Within WC, an arsenic atom occupying a sulfur lattice site in Cu3SbS4 (No. 215) (25% As) is found to have an average DOS within approximately ±0.4 eV of the Fermi level of 0.432 states/eV per atom.

Within DFT (PBEsol), a zinc atom occupying a copper lattice site in MgCuSb (No. 62) (1 in 8) is found to have an average DOS within approximately ±0.4 eV of the Fermi level of 0.205 states/eV per atom.

A neutral Ta interstitial in TaRu3B (Pm-3m) (40-atom cell) was studied in SG4, where its average DOS within approximately ±0.4 eV of the Fermi level equals 0.394 states/eV per atom.

A neutral germanium monovacancy (site 2 of 3) in Ba2MgAl3Ge4 (No. 115) (30-atom cell) was studied in MS-PBEl, where its average DOS within approximately ±0.4 eV of the Fermi level equals 0.259 states/eV per atom.